Calculations on BaMg2Bi2 in P-3m1 with DFT-r2SCAN yield a formation energy of -0.80 eV per atom.
Calculations on ordered Si2.5Ge0.5C2 in R3m with MACE-MPA-0 (machine-learned potential) (remark: doubtful: it includes the strain energy of another functional's geometry) yield a formation energy of -0.04 eV per atom.
With PET-OMat-S (machine-learned potential), we obtain for Mg6Zn2BN in P4/mmm a formation energy of -0.04 eV per atom.
With DFT-PBE, we obtain for AgCrSSe in R3m a formation energy of -0.42 eV per atom.
With DFT-PBEsol, we obtain for Ga5AlP6 in P31m a formation energy of -0.43 eV per atom.
With MACE-MPA-0 (machine-learned potential), we obtain for MnPS3 in C2/m (remark: doubtful: it includes the strain energy of another functional's geometry) a formation energy of -0.39 eV per atom.
With PET-OMat-S (machine-learned potential), we obtain for ordered Mg0.2Hg0.8Se0.6Te0.4 in R3m a formation energy of -0.35 eV per atom.
With DFT-PBE, we obtain for K2HfMoO6 in P4/mmm a formation energy of -2.46 eV per atom.